amorphous InGaZnO4 with a low mass density of 4.75 g cm⁻³, O atom (bonded to 2 In and 1 Zn; 2.89 Å from the defect) at interstitial H (charge -1; as H on metal; nearest metals Ga at 1.7 Å, Zn at 1.7 Å, Zn at 3.4 Å, In at 3.6 Å and Zn at 3.6 Å) / LAK on r²SCAN geometries (remark: such values missed their lab check; a learned potential made the glass; usually not the lowest form at this charge) / quadrupole coupling C_Q of ¹⁷O 3.23 MHz
amorphous hydrogenated silicon carbide (a-SiC:H) containing 42 at.% hydrogen (Si40C44H60 model), reaction Si-C + NH3 → Si-NH2 + H-C of one molecule with one Si-C bond, at one typical 1.91 Å bond of the attacked SiC4 unit, leaving-group C attached to 1 H and 3 Si, its other bonds at 107°, 111° and 115° to this one / PBE0-D3(BJ) on r²SCAN+rVV10 geometries (remark: barely checked against measurements; the glass is a bond-switching model; probably about 0.2 eV too low, to judge by coupled cluster on molecules) / transition-state energy (relative to the free gas and the empty glass) 3.88 eV / activation barrier (from the molecule's lowest state beside the bond) 2.04 eV
gas-phase reaction BMe2(NEtMe) → BMe2(NHMe) + C2H4 / transition-state theory on CCSD(T)//PBE0-D3(BJ) (remark: not checked against measurements) / log10 of the high-pressure rate constant in s⁻¹ (200 °C) -25.0 / log10 of the high-pressure rate constant in s⁻¹ (300 °C) -18.2 / log10 of the high-pressure rate constant in s⁻¹ (400 °C) -13.5
bare (-111) surface of monoclinic HfO2, F atom (bonded to Mo; F-Mo 1.84 Å) of intact adsorbed MoF6, coverage 0.76 × 10¹⁴ cm⁻² / r²SCAN ΔSCF on r²SCAN+rVV10 geometries (remark: not checked against measurements; at best metastable, as a reacted form is lower; less sure, as electrons probably drifted into a level that the hole pulls down) / core-level F 1s binding-energy shift (relative to F bonded to Mo in gaseous MoF6) -2.82 eV / final-state (screening) part of the F 1s shift (relative to F bonded to Mo in gaseous MoF6) -1.70 eV